DFT results

compound & space group & system & theory & energy relative to the unstrained cell [meV/atom] & mean in-plane stress, positive in tension [GPa] \\
\hline
alpha-Ti & P63/mmc & -0.5% biaxial strain in the (0001) plane & MACE-MPA-0 (machine-learned potential) & 0.701 & -1.303 \\
ordered In0.5Ga0.25Al0.25N & #7 & +1.6% biaxial strain in the (001) plane & DFT-PBEsol & 6.709 & 5.449 \\
AlGaInN$_{3}$ & Cc & +1.2% (100) biaxial strain & PET-OMAD-S (machine-learned potential) & 3.412 & 3.702 \\
SnTiBa$_{2}$O$_{6}$ & P4/mmm & -0.5% (001) biaxial strain & CHGNet 0.3.0 (machine-learned potential) & 0.601 & -1.391 \\